Calculated properties

Tl$_8$S$_3$I$_2$ (C2/m, no. 12) | G₀W₀@r²SCAN | smallest direct energy gap from single-shot GW with r²SCAN orbitals and eigenvalues: 1.83 eV | difference between the direct and fundamental band gaps (G0W0 from r2SCAN): 0.09 eV
MnSnO3 (R3c) | r²SCAN+U | density: 6.23 g/cm3 | formation energy with respect to competing phases: 14 meV atom⁻¹
trigonal tellurium (P3$_1$21, no. 152) | r²SCAN+rVV10 | rigidity modulus: 16 GPa | E-modulus: 39 GPa [measured: shear modulus = 16.7 GPa (polycrystal, 298 K), Young's modulus = 41.3 GPa (298 K, crystallographic direction not reported)]
Eu$_2$IrGa$_3$ (P6$_3$/mmc, no. 194) | r2SCAN | incompressibility: 79 GPa
Li$_5$Fe$_3$Ti$_2$O$_{10}$ (P1, no. 1) | HSE06 | computed VBM–CBM gap: 1.47 eV
ZrInSn (I4$_1$/amd, no. 141) | r2SCAN | computed VBM–CBM gap: 0.00 eV
V$_7$O$_{13}$ (P$\bar{1}$, no. 2) | r²SCAN+U | density: 4.66 g/cm3 | formation energy with respect to competing phases: 1 meV atom⁻¹ | electronic DOS g(E$_F$): 0.08 per eV per atom
B2 FeCo(210) surface | r2SCAN | surface formation energy: 2.92 J/m²
MgZn$_3$S$_4$ (P$\bar{4}$3m, no. 215) | r²SCAN+rVV10 | incompressibility: 75 GPa
Sb2Te3 (Pnma), (201) surface | r²SCAN+rVV10 | surface formation energy: 0.23 J/m²
antiperovskite Mn3NiN (Pm-3m) | r2SCAN | net spin moment: 0.00 μB per atom
Cu$_6$I$_5$Br (Cm, no. 8) | derived from the RPA on the volume (on r²SCAN's orbitals) | RPA mass density: 5.647 g/cm3
chalcopyrite ZnSnP2 (I-42d) | r²SCAN+rVV10 | density: 4.57 g/cm3 | formation energy with respect to competing phases: -32 meV atom⁻¹ | atomisation energy per atom: 3.33 eV/atom [measured: density = 4.52 g/cm³ (chalcopyrite, 298 K, X-ray)]
LuNiGa(201) surface (Pnma, no. 62), spin-restricted | r2SCAN | surface formation energy: 1.58 J/m²
gahnite (zinc aluminate) | r2SCAN | net spin moment: 0.00 μB per atom
LuMn5Al7 (Imm2) | r2SCAN | incompressibility: 88 GPa